Simulation summary

HSE06 on r2SCAN geometries predicts that an O atom (bonded to 2 Ga; 2.70 Å from the defect) at an O vacancy (charge 0; the missing O was bonded to 3 Ga; nearest metals Ga at 1.6 Å, Ga at 1.6 Å, Ga at 2.7 Å, Ga at 3.1 Å and Ga at 3.6 Å) in am-Ga2O3 (remark: such values missed their lab check; a learned potential made the glass) has a ¹⁷O QCC (C_Q) of -5.69 MHz.
LAK on r2SCAN geometries gives an O atom (bonded to 3 Ga; 3.17 Å from the defect) at interstitial H (charge -1; as a hydroxyl; nearest metals Ga at 2.4 Å, Zn at 2.4 Å, Zn at 2.5 Å, Ga at 3.0 Å and Ga at 3.4 Å) in amorphous Ga-Zn oxide (Ga:Zn = 2:1) (remark: such values missed their lab check; a learned potential made the glass; metals trap two of the electrons; includes a lasting rearrangement of the glass) a ¹⁷O QCC (C_Q) of 4.71 MHz.
HSE06 on r2SCAN geometries predicts that an O atom (bonded to 1 Ga and 2 Zn; 2.64 Å from the defect) at an O vacancy holding one H (charge +1; as H on metal; the missing O was bonded to 2 Ga and 1 Zn; nearest metals Ga at 1.9 Å, Ga at 2.0 Å, Zn at 2.6 Å, Zn at 3.0 Å and Zn at 3.4 Å) in a-GaZnO (Ga:Zn = 1:5) (remark: such values missed their lab check; a learned potential made the glass) has a ¹⁷O QCC (C_Q) of 5.60 MHz.
HSE06 on r2SCAN geometries gives an O atom (bonded to 4 Zn; 3.37 Å from the defect) at an O vacancy holding one H (charge -1; as H on metal; the missing O was bonded to 2 In and 2 Zn; nearest metals Zn at 2.1 Å, In at 2.2 Å, In at 2.3 Å, Zn at 2.8 Å and Zn at 3.0 Å) in a-InZnO (In:Zn = 1:3) (remark: such values missed their lab check; a learned potential made the glass; it may ionize in a larger cell; metals trap two of the electrons, and in HSE06 such forms are almost never as stable as charge +1; the sign means little, as η is near 1) a ¹⁷O QCC (C_Q) of -1.22 MHz.
DFT (r2SCAN) gives an O atom (bonded to 2 In and 1 Ga at 1.82 to 2.14 Å) in a-InGaO (In:Ga = 3:1) (non-defective cell, melt-quench realization 5) (remark: such values missed their lab check; a learned potential made the glass) a ¹⁷O QCC (C_Q) of 3.95 MHz and a η_Q of 0.65.
HSE06 on r2SCAN geometries gives an O atom (bonded to 1 In and 2 Ga; 2.95 Å from the defect) at an O vacancy holding two H (charge +2; as one H on metal and a hydroxyl; the missing O was bonded to 3 Ga; nearest metals Ga at 1.9 Å, Ga at 2.0 Å, Ga at 2.4 Å, In at 3.3 Å and Ga at 3.3 Å) in a-InGaO (In:Ga = 1:1) (remark: such values missed their lab check; a learned potential made the glass) a ¹⁷O QCC (C_Q) of 5.86 MHz.
DFT (r2SCAN) predicts that an O atom (bonded to 3 Ga; 2.87 Å from the defect) at an O vacancy holding one H (charge -1; as H on metal; the missing O was bonded to 1 In and 2 Ga; nearest metals Ga at 1.9 Å, In at 2.0 Å, Ga at 2.5 Å, Zn at 2.7 Å and In at 3.1 Å) in amorphous indium gallium zinc oxide with an atomic ratio of In:Ga:Zn = 1:2:1 (remark: such values missed their lab check; a learned potential made the glass; metals trap two of the electrons, and in HSE06 such forms are almost never as stable as charge +1; includes a lasting rearrangement of the glass) has a ¹⁷O QCC (C_Q) of 5.09 MHz and a η_Q of 0.82.
DFT (r2SCAN) predicts that an O atom (bonded to 1 In and 2 Ga; 3.46 Å from the defect) at interstitial H (charge -1; as H on metal; nearest metals Ga at 1.6 Å, Ga at 2.9 Å, In at 3.4 Å, In at 3.4 Å and Ga at 3.5 Å) in a-InGaO (In:Ga = 1:5) (remark: such values missed their lab check; a learned potential made the glass; usually not the lowest form at this charge) has a ¹⁷O QCC (C_Q) of 5.31 MHz and a η_Q of 0.24.
DFT (r2SCAN) predicts that an O atom (bonded to 2 In and 2 Zn; 3.71 Å from the defect) at interstitial H (charge -1; as a hydroxyl; nearest metals Zn at 2.4 Å, Zn at 2.5 Å, In at 2.9 Å, Zn at 3.0 Å and In at 3.1 Å) in a-InZnO (In:Zn = 1:2) (remark: such values missed their lab check; a learned potential made the glass; it may ionize in a larger cell; metals trap two of the electrons, and in HSE06 such forms are almost never as stable as charge +1; includes a lasting rearrangement of the glass; the sign means little, as η is near 1) has a ¹⁷O QCC (C_Q) of 1.92 MHz and a η_Q of 0.94.
HSE06 on r2SCAN geometries predicts that an O atom (bonded to 1 In, 1 Ga and 2 Zn at 1.84 to 2.19 Å) in amorphous indium gallium zinc oxide with an atomic ratio of In:Ga:Zn = 2:3:1 (non-defective cell, melt-quench realization 7) (remark: such values missed their lab check; a learned potential made the glass) has a ¹⁷O QCC (C_Q) of -5.06 MHz.
LAK on r2SCAN geometries gives an O atom (bonded to 2 In and 1 Ga; 3.19 Å from the defect) at an O vacancy holding one H (charge +1; as H on metal; the missing O was bonded to 1 In, 1 Ga and 1 Zn; nearest metals Ga at 1.9 Å, Zn at 2.2 Å, Zn at 2.7 Å, In at 3.0 Å and Ga at 3.7 Å) in amorphous indium gallium zinc oxide with an atomic ratio of In:Ga:Zn = 2:1:2 (remark: such values missed their lab check; a learned potential made the glass) a ¹⁷O QCC (C_Q) of 5.34 MHz.
DFT (r2SCAN) gives an O atom (bonded to 1 Ga and 2 Zn; 3.31 Å from the defect) at interstitial H (charge -1; as a hydroxyl; nearest metals Zn at 2.4 Å, Ga at 2.4 Å, Zn at 2.5 Å, Zn at 2.6 Å and Ga at 2.6 Å) in amorphous indium gallium zinc oxide with an atomic ratio of In:Ga:Zn = 1:3:6 (remark: such values missed their lab check; a learned potential made the glass; metals trap two of the electrons, and in HSE06 such forms are almost never as stable as charge +1; includes a lasting rearrangement of the glass) a ¹⁷O QCC (C_Q) of 4.12 MHz and a η_Q of 0.24.
DFT (r2SCAN) gives an O atom (bonded to 2 In, 1 Ga and 1 Zn; 2.84 Å from the defect) at an O vacancy with one H 3.2 Å away (charge -1; as H on metal; the missing O was bonded to 1 In, 1 Ga and 1 Zn; the metals nearest to the vacant site are In at 1.7 Å, In at 2.0 Å, In at 2.3 Å, Zn at 2.3 Å and Zn at 3.7 Å) in amorphous In-Ga-Zn oxide (In:Ga:Zn = 5:1:6) (remark: such values missed their lab check; a learned potential made the glass; the structure isn't a minimum in HSE06; metals trap two of the electrons, and in HSE06 such forms are almost never as stable as charge +1) a ¹⁷O QCC (C_Q) of 3.23 MHz and a η_Q of 0.43.
HSE06 on r2SCAN geometries gives an O atom (bonded to 1 Ga and 2 Zn at 1.88 to 1.89 Å) in a-GaZnO (Ga:Zn = 1:2) (non-defective cell, melt-quench realization 6) (remark: such values missed their lab check; a learned potential made the glass; the sign means little, as η is near 1) a ¹⁷O QCC (C_Q) of 3.81 MHz.
DFT (r2SCAN) predicts that an O atom (bonded to 1 In and 3 Zn; 3.43 Å from the defect) (the lower in coupling of 2 such) at an O vacancy holding one H (charge -1; as H on metal; the missing O was bonded to 1 In and 2 Zn; nearest metals Zn at 1.7 Å, In at 1.9 Å, Zn at 2.0 Å, Zn at 3.1 Å and Zn at 3.4 Å) in a-InZnO (In:Zn = 1:1) (remark: such values missed their lab check; a learned potential made the glass; it may ionize in a larger cell; metals trap two of the electrons, and in HSE06 such forms are almost never as stable as charge +1) has a ¹⁷O QCC (C_Q) of -1.87 MHz and a η_Q of 0.78.
DFT (r2SCAN) gives an O atom (bonded to 1 Ga and 2 Zn at 1.82 to 1.95 Å) (the lower in coupling of 2 such) in amorphous Ga-Zn oxide (Ga:Zn = 1:1) (defect-free, quenched sample 6) (remark: such values missed their lab check; a learned potential made the glass) a ¹⁷O QCC (C_Q) of 5.49 MHz and a η_Q of 0.50.